Computed values

[r²SCAN+rVV10] orthorhombic CsSmCdSe3 in Cmcm: rms displacement at 298 K (Cs, a) = 0.142 Å, rms displacement at 298 K (Cs, b) = 0.132 Å, rms displacement at 298 K (Cs, c) = 0.193 Å, rms displacement at 298 K (Sm, a) = 0.091 Å, rms displacement at 298 K (Sm, b) = 0.129 Å, rms displacement at 298 K (Sm, c) = 0.095 Å
[r²SCAN+U] tetragonal Sr2FeAlO6 in P4/mmm: rms displacement at 298 K (O, c) = 0.078 Å, rms displacement at 298 K (O, perpendicular to c) = 0.080 Å
[r²SCAN+rVV10] hexagonal WMoTe2Se2 in P-6m2: rms displacement at 298 K (W, c) = 0.069 Å, rms displacement at 298 K (W, perpendicular to c) = 0.069 Å, rms displacement at 298 K (Mo, c) = 0.065 Å, rms displacement at 298 K (Mo, perpendicular to c) = 0.074 Å, rms displacement at 298 K (Te, c) = 0.074 Å, rms displacement at 298 K (Te, perpendicular to c) = 0.077 Å
[r²SCAN+rVV10] monoclinic barium triflate in C2/c: rms displacement at 298 K (F, a) = 0.208 Å, rms displacement at 298 K (F, b) = 0.239 Å, rms displacement at 298 K (F, c) = 0.285 Å
[r2SCAN] monoclinic Ca4HoO(BO3)3 in Cm: rms displacement at 298 K (Ca, a) = 0.089 Å, rms displacement at 298 K (Ca, b) = 0.110 Å, rms displacement at 298 K (Ca, c) = 0.084 Å, rms displacement at 298 K (Ho, a) = 0.069 Å, rms displacement at 298 K (Ho, b) = 0.100 Å, rms displacement at 298 K (Ho, c) = 0.066 Å
[r2SCAN] hexagonal YHf3N4 in P63/mmc: rms displacement at 298 K (Y, c) = 0.054 Å, rms displacement at 298 K (Y, perpendicular to c) = 0.051 Å, rms displacement at 298 K (Hf, c) = 0.053 Å, rms displacement at 298 K (Hf, perpendicular to c) = 0.054 Å, rms displacement at 298 K (N, c) = 0.061 Å, rms displacement at 298 K (N, perpendicular to c) = 0.062 Å
[r2SCAN] rhombohedral Ca3RhO6 in R-3: rms displacement at 298 K (Ca, c) = 0.087 Å, rms displacement at 298 K (Ca, perpendicular to c) = 0.078 Å, rms displacement at 298 K (Rh, c) = 0.066 Å, rms displacement at 298 K (Rh, perpendicular to c) = 0.061 Å, rms displacement at 298 K (O, c) = 0.090 Å, rms displacement at 298 K (O, perpendicular to c) = 0.084 Å
[r2SCAN] tetragonal Mg2RuO4 in P4122: rms displacement at 298 K (Mg, c) = 0.073 Å, rms displacement at 298 K (Mg, perpendicular to c) = 0.070 Å, rms displacement at 298 K (Ru, c) = 0.055 Å, rms displacement at 298 K (Ru, perpendicular to c) = 0.056 Å, rms displacement at 298 K (O, c) = 0.073 Å, rms displacement at 298 K (O, perpendicular to c) = 0.072 Å
[r2SCAN] monoclinic Sr3UZr2N6 in C2/m: rms displacement at 298 K (Sr, a) = 0.070 Å, rms displacement at 298 K (Sr, b) = 0.070 Å, rms displacement at 298 K (Sr, c) = 0.068 Å, rms displacement at 298 K (U, a) = 0.050 Å, rms displacement at 298 K (U, b) = 0.049 Å, rms displacement at 298 K (U, c) = 0.053 Å
[r2SCAN] orthorhombic RbEr2Cu3S5 in Cmcm: rms displacement at 298 K (Rb, a) = 0.127 Å, rms displacement at 298 K (Rb, b) = 0.117 Å, rms displacement at 298 K (Rb, c) = 0.115 Å, rms displacement at 298 K (Er, a) = 0.080 Å, rms displacement at 298 K (Er, b) = 0.091 Å, rms displacement at 298 K (Er, c) = 0.079 Å
[r²SCAN+U] rhombohedral BiMgCo3O8 in R-3m: rms displacement at 298 K (Bi, c) = 0.048 Å, rms displacement at 298 K (Bi, perpendicular to c) = 0.066 Å, rms displacement at 298 K (Mg, c) = 0.096 Å, rms displacement at 298 K (Mg, perpendicular to c) = 0.062 Å, rms displacement at 298 K (Co, c) = 0.058 Å, rms displacement at 298 K (Co, perpendicular to c) = 0.051 Å
[r²SCAN+U] orthorhombic KBaFeO3 in Cmce: rms displacement at 298 K (K, a) = 0.144 Å, rms displacement at 298 K (K, b) = 0.128 Å, rms displacement at 298 K (K, c) = 0.145 Å, rms displacement at 298 K (Ba, a) = 0.116 Å, rms displacement at 298 K (Ba, b) = 0.089 Å, rms displacement at 298 K (Ba, c) = 0.087 Å
[r2SCAN] monoclinic Mg3MoN4 in C2/m: rms displacement at 298 K (Mg, a) = 0.079 Å, rms displacement at 298 K (Mg, b) = 0.072 Å, rms displacement at 298 K (Mg, c) = 0.074 Å, rms displacement at 298 K (Mo, a) = 0.061 Å, rms displacement at 298 K (Mo, b) = 0.055 Å, rms displacement at 298 K (Mo, c) = 0.055 Å
[r2SCAN] orthorhombic MgCdPu2O8 in Cmmm: rms displacement at 298 K (Pu, a) = 0.060 Å, rms displacement at 298 K (Pu, b) = 0.075 Å, rms displacement at 298 K (Pu, c) = 0.050 Å, rms displacement at 298 K (O, a) = 0.092 Å, rms displacement at 298 K (O, b) = 0.100 Å, rms displacement at 298 K (O, c) = 0.086 Å
[r2SCAN] blödite-type Na2Zn(SO4)2·4H2O: rms displacement at 298 K (H, a) = 0.175 Å, rms displacement at 298 K (H, b) = 0.177 Å, rms displacement at 298 K (H, c) = 0.172 Å, rms displacement at 298 K (S, a) = 0.094 Å, rms displacement at 298 K (S, b) = 0.100 Å, rms displacement at 298 K (S, c) = 0.097 Å
[r2SCAN] tetragonal NdZnAsO in P4/nmm: rms displacement at 298 K (O, c) = 0.093 Å, rms displacement at 298 K (O, perpendicular to c) = 0.076 Å
[r²SCAN+U] alpha-cobalt orthosilicate: rms displacement at 298 K (O, a) = 0.081 Å, rms displacement at 298 K (O, b) = 0.078 Å, rms displacement at 298 K (O, c) = 0.071 Å
[r2SCAN] ScUS3 in Cmcm: rms displacement at 298 K (S, a) = 0.079 Å, rms displacement at 298 K (S, b) = 0.084 Å, rms displacement at 298 K (S, c) = 0.086 Å
[r2SCAN] monoclinic LiLa2SbO6 in P21/c: rms displacement at 298 K (Sb, a) = 0.061 Å, rms displacement at 298 K (Sb, b) = 0.063 Å, rms displacement at 298 K (Sb, c) = 0.061 Å, rms displacement at 298 K (O, a) = 0.088 Å, rms displacement at 298 K (O, b) = 0.091 Å, rms displacement at 298 K (O, c) = 0.088 Å
[r2SCAN] SrNiOS in P4/nmm: rms displacement at 298 K (S, c) = 0.094 Å, rms displacement at 298 K (S, perpendicular to c) = 0.095 Å
[r²SCAN+rVV10] rhombohedral KPrTe2 in R-3m: rms displacement at 298 K (K, c) = 0.132 Å, rms displacement at 298 K (K, perpendicular to c) = 0.146 Å, rms displacement at 298 K (Pr, c) = 0.121 Å, rms displacement at 298 K (Pr, perpendicular to c) = 0.103 Å, rms displacement at 298 K (Te, c) = 0.112 Å, rms displacement at 298 K (Te, perpendicular to c) = 0.110 Å
[r2SCAN] orthorhombic NaBaP3O9 in P212121: rms displacement at 298 K (P, a) = 0.101 Å, rms displacement at 298 K (P, b) = 0.088 Å, rms displacement at 298 K (P, c) = 0.088 Å, rms displacement at 298 K (O, a) = 0.123 Å, rms displacement at 298 K (O, b) = 0.113 Å, rms displacement at 298 K (O, c) = 0.110 Å
[r²SCAN+U] rhombohedral Cu3MgFe2O8 in R-3m: rms displacement at 298 K (O, c) = 0.076 Å, rms displacement at 298 K (O, perpendicular to c) = 0.082 Å
[r²SCAN+rVV10] CaY2Te4 in P2/m: rms displacement at 298 K (Te, a) = 0.102 Å, rms displacement at 298 K (Te, b) = 0.101 Å, rms displacement at 298 K (Te, c) = 0.103 Å
[r²SCAN+U] monoclinic NbVO4 in P21/c: rms displacement at 298 K (Nb, a) = 0.064 Å, rms displacement at 298 K (Nb, b) = 0.057 Å, rms displacement at 298 K (Nb, c) = 0.059 Å, rms displacement at 298 K (V, a) = 0.059 Å, rms displacement at 298 K (V, b) = 0.066 Å, rms displacement at 298 K (V, c) = 0.059 Å
[r2SCAN] monoclinic Ca3Zn2P4 in C2/m: rms displacement at 298 K (P, a) = 0.087 Å, rms displacement at 298 K (P, b) = 0.095 Å, rms displacement at 298 K (P, c) = 0.087 Å
[r2SCAN] tetragonal CuMg2GaSe4 in I-42m: rms displacement at 298 K (Cu, c) = 0.149 Å, rms displacement at 298 K (Cu, perpendicular to c) = 0.138 Å, rms displacement at 298 K (Mg, c) = 0.117 Å, rms displacement at 298 K (Mg, perpendicular to c) = 0.119 Å, rms displacement at 298 K (Ga, c) = 0.103 Å, rms displacement at 298 K (Ga, perpendicular to c) = 0.105 Å
[r²SCAN+U] HfV2O6 in C2/m: rms displacement at 298 K (Hf, a) = 0.076 Å, rms displacement at 298 K (Hf, b) = 0.064 Å, rms displacement at 298 K (Hf, c) = 0.083 Å, rms displacement at 298 K (V, a) = 0.076 Å, rms displacement at 298 K (V, b) = 0.061 Å, rms displacement at 298 K (V, c) = 0.063 Å
[r²SCAN+U] orthorhombic CuCoF7 in Imma: rms displacement at 298 K (F, a) = 0.123 Å, rms displacement at 298 K (F, b) = 0.136 Å, rms displacement at 298 K (F, c) = 0.151 Å
[r2SCAN] monoclinic Pb2CdTeO6 in C2/c: rms displacement at 298 K (Te, a) = 0.070 Å, rms displacement at 298 K (Te, b) = 0.067 Å, rms displacement at 298 K (Te, c) = 0.064 Å, rms displacement at 298 K (O, a) = 0.109 Å, rms displacement at 298 K (O, b) = 0.104 Å, rms displacement at 298 K (O, c) = 0.104 Å
[r2SCAN] double perovskite neodymium magnesium titanate: rms displacement at 298 K (Nd, a) = 0.071 Å, rms displacement at 298 K (Nd, b) = 0.070 Å, rms displacement at 298 K (Nd, c) = 0.068 Å, rms displacement at 298 K (Mg, a) = 0.067 Å, rms displacement at 298 K (Mg, b) = 0.067 Å, rms displacement at 298 K (Mg, c) = 0.064 Å
[r²SCAN+rVV10] orthorhombic MnThTe3 in Cmcm: rms displacement at 298 K (Te, a) = 0.096 Å, rms displacement at 298 K (Te, b) = 0.100 Å, rms displacement at 298 K (Te, c) = 0.091 Å